Simulation summary

We ran PBEsol on SrTa3C6 in R3m, #160 (remark: doubtful: it includes the strain energy of another functional's geometry) and found that its heat of formation is 0.16 eV per atom. We ran MACE-MPA-0 (machine-learned potential) on antifluorite Rb2Se (111) in Fm-3m, #225 (9.2 Å film) and found that its surface energy γ is 0.13 J m-2. We ran PBE on Fe2CoNi in Pmmm, #47 and found that its D(E) averaged from about 0.4 eV below to about 0.4 eV above EF is 1.054 states/eV per atom, its spin polarization P close to the Fermi level is -49.76 %, its VRH shear modulus G is 61.32 GPa, its Young's modulus (Voigt–Reuss–Hill average) is 165.6 GPa and its max. atomic spin moment ms is 2.607 μ_B. When TiSiC2 (11-20) in P3m1, #156 (9.7 Å film) is calculated with PBE, the ⟨dNN⟩ is 1.889 angstrom, the geometric slab thickness excluding atomic radii is 8.446 angstrom and the separation of the closest pair of atoms is 1.795 angstrom. We ran PBE+D3(BJ) on N substituting for O (N_O) in AlOCl in Pmmn, #59 (1 in 8) and found that its length of lattice vector a is 3.180 angstrom, its cell parameter along the b axis is 3.673 angstrom, its c-axis lattice parameter is 7.730 angstrom, its average nearest-neighbor distance at the 4-coordinate dopant site is 1.962 angstrom and its relative change in volume per atom is 0.788 %. When a slab model of the (11-20) surface of LaLuO3 (about 8 Å thick (on the ordered crystal's own axes), with Y for the outermost La) is calculated with PBE0@PBE, the electron affinity is 1.20 eV. We ran HSE06@PBE on an ultrathin sheet of MoSeTe in Pmma, #51 (1 layer) and found that its electron affinity is 3.35 eV. We ran PBEsol on Sn substituting for Sb (Sn_Sb) in MnSbSe2I in C2/m, #12 (25% Sn) and found that its M_tot per cell is 19 μ_B and its max. atomic spin moment ms is 4.148 μ_B. When an ultrathin sheet of Zn3SiGe2Cl18 is calculated with PBE (remark: doubtful: the cell and its end members may not have kept one structure), the mixing energy relative to isostructural ZnGeCl6 and ZnSiCl6 sheets is 0.039 meV atom⁻¹. We ran PBEsol on an ultrathin sheet of GeMoO3 and found that its vacuum work function is 4.83 eV. When ScGa2In3N6 in C2/m, #12 is calculated with PBEsol, the ε(0) is 54.7. We ran MACE-MPA-0 (machine-learned potential) on the (001) surface of FeGa3 in P42/mnm (16.2 Å film) and found that its surface energy γ is 1.27 J m-2. When ordered Al0.25Ga0.75As in Pm-3m, #221 is calculated with vdW-DF-C09, the D(E) averaged from about 0.4 eV below to about 0.4 eV above EF is 0.497 states/eV per atom. When AgAuIn2O4 (11-20) in P-6m2, #187 (4.9 Å film) is calculated with PBE+D3, the electron affinity is 4.53 eV. When In8Ga2PNAs8 in C2 is calculated with MACE-MPA-0+D3(BJ) (machine-learned potential), the compression modulus is 63 GPa. When a (010) film of MgAl5 (about 7 Å thick ({110} on the underlying cubic axes), with Si for the outermost Al) is calculated with LDA, the D(E) averaged from about 0.2 eV below to about 0.2 eV above EF is 0.348 states/eV per atom. When an ultrathin sheet of BiSbSeTe2 in C2/m, #12 (2 layers) is calculated with rSCAN, the electron affinity is 4.46 eV. We ran PBEsol on a neutral Ag-on-Cd antisite defect (Ag_Cd) in B2 AgCd (32-atom cell) and found that its average displacement of first-nearest-neighbor atoms away from the defect site is -0.018 angstrom and its maximum host-atom displacement is 0.018 angstrom. We ran PBE+D3(BJ) on CsGeBr2Cl (010) in Cm, #8 (12.0 Å film) and found that its ionisation energy is 5.76 eV. We ran PBE on Zn substituting for Li (Zn_Li) (6-fold site) in Li2TiMoO6 in R3, #146 (12.5% Zn) (remark: doubtful) and found that its M_tot per cell is 1 μ_B and its max. atomic spin moment ms is 0.103 μ_B. We ran PBEsol on the (11-20) surface of In4NAs3 in R3m (8.1 Å film) (remark: doubtful: it includes the strain energy of another functional's geometry) and found that its surface energy γ is 0.38 J m-2. When In2Al2AsPSb2 in Pm is calculated with PET-MAD-S 1.6 (machine-learned potential), the VRH shear modulus G is 26.86 GPa, the Young's modulus (Voigt–Reuss–Hill average) is 69.29 GPa, the ω_max(Γ) of the simulation cell is 339.4 cm^-1, the enthalpy of mixing ΔH_mix from the Pm end members InAlAsSb and InAlPSb is 7.802 meV atom⁻¹, the ν (Hill average) is 0.290 and the theoretical Vickers hardness (Hv, empirical model) is 4.057 GPa. When LiAg in P4/mmm, #123 is calculated with PBE+D3(BJ) (remark: doubtful: the cell and its end members may not have kept one structure), the alloy formation energy referenced to the Fm-3m phases of lithium and silver is -243.2 meV atom⁻¹. When Cu substituting for Mg in diopside (CaMgSi2O6) in C2/c (1 in 4) is calculated with PBEsol, the calculated largest spacing between adjacent energy levels near the Fermi level is 3.163 eV and the calculated energy of the lowest unoccupied state relative to the highest occupied state is 0.129 eV.